Simulation summary

amorphous GeO2, electrons trapped by the film itself / hybrid DFT (HSE06) (remark: this method missed its lab check; a learned potential made the glass) / standard deviation over sites of the vertical level above valence band (charge -1 to 0): 0.66 eV / standard deviation over sites of the vertical level above valence band (charge -2 to -1): 0.77 eV
amorphous Zn65In30Ga5 oxide / r²SCAN+rVV10 (remark: a learned potential made the glass; this method failed its lab check; its conductivities tend to be low) / Allen-Feldman thermal conductivity at 300 K: 0.777 W/(m K) / thermal diffusivity at 300 K: 0.293 mm²/s
In₀.₆₂Sn₀.₃₈O₁.₆₉ glass / r²SCAN+rVV10 (remark: a learned potential made the glass; this method failed its lab check; its conductivities tend to be low) / Allen-Feldman thermal conductivity at 300 K: 0.812 W/(m K) / thermal diffusivity at 300 K: 0.328 mm²/s
Sb₁₂Se₃₉Si₂₂Te₂₇ glass / r²SCAN+rVV10 (remark: a learned potential made the glass) / electronic dielectric constant: 7.49 / static dielectric constant: 11.6
amorphous In65W18Ge11Si6 oxide / r²SCAN+rVV10 (remark: a learned potential made the glass) / density: 6.30 g/cm³
O₀.₆₆₆₇Te₀.₃₃₃₃ glass, Cl_O, mean over sites / hybrid DFT (HSE06) (remark: this method failed its lab check; a learned potential made the glass; only 2 of 6 sites gave a value) / effective correlation energy U (charge 0): -0.96 eV
amorphous InGaZnO4, P on O's site, mean over sites / hybrid DFT (HSE06) (remark: this method missed its lab check; a learned potential made the glass; often inside a band) / vertical level above valence band (charge 0 to -1): 3.04 eV / vertical level below conduction band (charge 0 to -1): -0.35 eV
Ta₀.₅₄Te₀.₄₆O₂.₂₇ glass / r²SCAN+rVV10 (remark: a learned potential made the glass) / density: 6.419 g/cm³ / Young's modulus: 63.938 GPa / mean coordination of the cations: 4.884 / mean bond length: 1.956 Å / formation energy: -2.203 eV/atom
Hf₀.₆₂Y₀.₃₈O₁.₈₁ glass / DFT (r2SCAN) (remark: a learned potential made the glass) / static dielectric constant: 19.270
amorphous Si at 2.285 g/cm³ / r²SCAN+rVV10 (remark: a learned potential made the glass) / harmonic heat capacity (100 K): 0.296 J/(g K) / harmonic heat capacity (150 K): 0.463 J/(g K) / harmonic heat capacity (200 K): 0.585 J/(g K) / harmonic heat capacity (250 K): 0.667 J/(g K) / harmonic heat capacity (300 K): 0.722 J/(g K) / harmonic heat capacity (400 K): 0.787 J/(g K)
Ti₀.₅₆Nb₀.₄₄O₂.₂₂ glass / r²SCAN+rVV10 (remark: a learned potential made the glass) / mean Born charge (Nb): 6.34 e / mean Born charge (O): -2.58 e / mean Born charge (Ti): 5.30 e
Ti₀.₈₅Pb₀.₁₅O₁.₈₅ glass / r²SCAN+rVV10 (remark: a learned potential made the glass) / harmonic heat capacity (100 K): 0.206 J/(g K) / harmonic heat capacity (150 K): 0.318 J/(g K) / harmonic heat capacity (200 K): 0.407 J/(g K) / harmonic heat capacity (250 K): 0.473 J/(g K) / harmonic heat capacity (300 K): 0.522 J/(g K) / harmonic heat capacity (400 K): 0.585 J/(g K)
Si₀.₈Mg₀.₂OxNy glass (N/(N+O) = 0.8) / r²SCAN+rVV10 (remark: a learned potential made the glass) / harmonic heat capacity (100 K): 0.192 J/(g K) / harmonic heat capacity (150 K): 0.350 J/(g K) / harmonic heat capacity (200 K): 0.495 J/(g K) / harmonic heat capacity (250 K): 0.620 J/(g K) / harmonic heat capacity (300 K): 0.724 J/(g K) / harmonic heat capacity (400 K): 0.877 J/(g K)
In₀.₅Zn₀.₂₂Sn₀.₂Ga₀.₀₈O₁.₄₉ glass / r²SCAN with HSE06's shift (remark: a learned potential made the glass) / refractive index at 633 nm: 2.100
Ge₄₃Si₂₇Te₃₀ glass / r²SCAN with HSE06's shift (remark: a learned potential made the glass; this method failed a lab check: Tauc gap, between like materials) / theoretical Tauc gap: 0.619 eV
amorphous Si74C13N13 at 2.398 g/cm³ / r²SCAN+rVV10 (remark: a learned potential made the glass) / Cahill-Pohl minimum thermal conductivity at 300 K: 1.2 W/(m K) / Cahill-Pohl minimum thermal conductivity at high temperature: 1.5 W/(m K) / longitudinal speed of sound: 8.10 km/s / transverse speed of sound: 4.93 km/s